Task: estimate the r²SCAN result for CdSrCa3O5 (space group Cm, No. 8) (remark: doubtful).
Answer: orientationally averaged effective hole mass (harmonic average) 1.543 m₀

Q: What does HISS give for a (100) film of SrPd2Sb2 (about 14 Å thick, with Cu for the outermost Pd)?
A: The work function φ is 4.15 eV.

Task: estimate the SOGGA result for Ba2UMnS4O2 (space group I4/mmm) (remark: doubtful: the gap is so narrow that the bands may be inverted).
Answer: orientationally averaged effective hole mass (harmonic average) 1.648 m₀

Q: What does r²SCAN give for the (11-20) surface of NaGdSe2 (space group R-3m) (4.1 Å film)?
A: The E_vac − E_VBM is 5.62 eV.

Experiment gives FeN (F-43m) a = 4.33 Å (γ″, zincblende).
Q: What does r²SCAN give for zinc-blende FeN (space group F-43m)?
A: The unit cell dimension a is 4.208 Å, the ⟨d_NN⟩ is 1.822 Å and the mean nearest-neighbour (NN) distance of iron for a coordination number of 4 is 1.822 Å.

Q: What does HISS give for HfNiGa (space group P-62m)?
A: The average DOS within approximately ±0.4 eV of the Fermi level is 0.238 states/eV per atom.

Task: estimate the HSEsol result for CuBi3O6 (110) (space group P2/m, No. 10) (6.3 Å film).
Answer: electron affinity (EA) 4.04 eV

Q: What does PET-OMat-S (machine-learned potential) give for a Na dopant on a K site (Na_K) in Cs2KRhF6 (space group Fm-3m, No. 225) (1 in 4)?
A: The energy of substitution is 0.37 eV.

Q: What does GGA-PBEsol give for a Sb dopant on a Se site (Sb_Se) in Pb2SeTe (space group R3m, No. 160) (1 in 7)?
A: The energy of substitution is 1.52 eV.

Q: What does LDA give for a C dopant on a N site (C_N) in pyrite-type GeN2 (1 in 16) (remark: doubtful: it includes the strain energy of another functional's geometry)?
A: The energy of substitution is 2.24 eV.

Task: estimate the GGA-PBEsol result for CuIrS2 (100) (space group P21/m, No. 11) (11.8 Å film).
Answer: E_vac − E_VBM 5.26 eV

Task: estimate the GGA-PBEsol result for a neutral O interstitial (O_i) in Ba3As2P (space group P-62m, No. 189) (36-atom cell).
Answer: calculated largest energy gap near the Fermi level 0.232 eV and calculated ε(lowest unoccupied) − ε(highest occupied) 0.232 eV

Task: estimate the r2SCAN+D4 result for a Br dopant on a S site (Br_S) (site 2 of 3) in NaAlP2S6 (space group Fdd2, No. 43) (1 in 24).
Answer: calculated ε(lowest unoccupied) − ε(highest occupied) 0.811 eV

Task: estimate the r²SCAN result for CaMg2PAs (space group P3m1, No. 156).
Answer: unit cell dimension a 4.287 Å and lattice parameter c 7.037 Å

Task: estimate the r²SCAN result for a Cu dopant on a Ge site (Cu_Ge) in thortveitite-type Sc2Ge2O7 (25% Cu).
Answer: cell spin magnetic moment 3 μB and largest local spin magnetic moment μ_spin 1.089 μB

Q: What does TASK give for a neutral vacancy on the Rh sublattice (V_Rh) in a sheet of RhGaSe3 (20-atom cell) (remark: doubtful)?
A: The electron affinity (EA) is 5.52 eV.

Task: estimate the r²SCAN result for RbGaSbH (space group P3m1, No. 156).
Answer: unit cell dimension a 4.395 Å and lattice parameter c 6.302 Å

Q: What does r2SCAN+D3(BJ) give for AgBiSBr2 (space group Cmcm, No. 63)?
A: The calculated largest energy gap near the Fermi level is 0.774 eV and the calculated ε(lowest unoccupied) − ε(highest occupied) is 0.774 eV.

Task: estimate the PET-OMAD-S (machine-learned potential) result for Cd2Al8As7PS2 (space group Pm).
Answer: polycrystalline shear modulus in the Voigt-Reuss-Hill approximation 32.35 GPa, VRH-averaged elastic modulus E 83.69 GPa, largest normal-mode wavenumber at the simulation cell's Brillouin-zone center 448.4 cm⁻¹, energy of mixing ΔE_mix (reference states: CdAl4P4S and CdAl4As4S, both in space group R3m) 0.936 meV/atom, Hill-averaged Poisson ratio 0.293 and longitudinal sound velocity v_l (polycrystalline) 5.364 km/s

Task: estimate the r2SCAN+rVV10 result for VCo3Ni3 (0001) (space group P63/m, No. 176) (10.0 Å film) (remark: doubtful).
Answer: magnetic moment per atom 0.73 μB/atom

Q: What does MVS give for rock-salt HfN (space group Fm-3m)?
A: The average DOS within approximately ±0.4 eV of the Fermi level is 0.279 states/eV per atom.

Task: estimate the r²SCAN result for FrInO2 (space group I-42d, No. 122).
Answer: unit cell dimension a 6.396 Å and lattice parameter c 8.557 Å

Q: What does LDA give for the (010) surface of Nb8Ir (space group Fmmm) (9.7 Å film) (remark: doubtful: it includes the strain energy of another functional's geometry)?
A: The surface energy γ is 3.26 J/m2.

Task: estimate the optB88-vdW result for a neutral vacancy on the Ag sublattice (V_Ag) (site 1 of 3) in Ag6Zn6Sn (space group C2/m, No. 12) (26-atom cell).
Answer: average DOS within approximately ±0.4 eV of the Fermi level 0.296 states/eV per atom